First-principles data

intermetallic Mn2CoAl (space group F-43m), Au_Co center, 1 in 8
functional: DFT (PBEsol)
remark: doubtful: the moment doesn't fit the electron count, so bands are partly filled on this k-mesh
net spin moment of the cell: 17.68 μB
largest spin moment on one atom: 2.524 μB

Cu2HgSiSe4 (space group Pmn21), W substituting for Hg, 1 in 4
functional: DFT-LDA
net spin moment of the cell: 1.904 μB
largest spin moment on one atom: 1.220 μB

Li2TaO3 (lithium tantalum oxide) (space group C2/m), neutral V_Li center (site 3 of 3), 36-atom cell
functional: WC
remark: doubtful: the moment doesn't fit the electron count, so bands are partly filled on this k-mesh
net spin moment of the cell: 0.808 μB
largest spin moment on one atom: 0.132 μB

epsilon-FeSi (space group P213), Sn substituting for Fe, 1 in 16
functional: BLYP
net spin moment of the cell: 2.007 μB
largest spin moment on one atom: 0.457 μB

In3GaAs4 (indium gallium arsenide) (space group P3m1), Ge_Ga center, 1 in 4
functional: HSE06 hybrid DFT
remark: doubtful
net spin moment of the cell: 0.000 μB
largest spin moment on one atom: 0.000 μB

InAl4BAs6 (space group P3m1), Sn substituting for As (site 4 of 6), 1 in 24
functional: PBE0-1/3
remark: doubtful
net spin moment of the cell: 0.500 μB
largest spin moment on one atom: 0.032 μB

Ca2PbI6 (calcium lead iodide) (space group P-31m), neutral H_i center, 27-atom cell
functional: mBEEF
net spin moment of the cell: 1 μB
largest spin moment on one atom: 0.240 μB

La2BiFeO6 (lanthanum bismuth iron oxide) (space group R3), neutral Bi_La center (site 2 of 2), 30-atom cell
functional: r2SCAN+rVV10
net spin moment of the cell: 15 μB
largest spin moment on one atom: 4.066 μB

GeSiO4 (space group Cmmm), As_O center (next to 2 Ge and 1 Si), 1 in 32
functional: r2SCAN meta-GGA
net spin moment of the cell: 1 μB
largest spin moment on one atom: 0.383 μB

CrO2F2 (space group P21/c), Cr-site vanadium, 1 in 8
functional: DSH
net spin moment of the cell: 1 μB
largest spin moment on one atom: 0.962 μB

K5PtAuO2 (potassium platinum gold oxide) (space group P4/mmm), neutral H_i center, 36-atom cell
functional: r2SCAN+D3(BJ)
net spin moment of the cell: 1 μB
largest spin moment on one atom: 0.124 μB

Mn3Al9Si (space group P63/mmc), Mg substituting for Mn, 1 in 6
functional: DFT-LDA
remark: doubtful: the moment doesn't fit the electron count, so bands are partly filled on this k-mesh
net spin moment of the cell: 2.419 μB
largest spin moment on one atom: 0.695 μB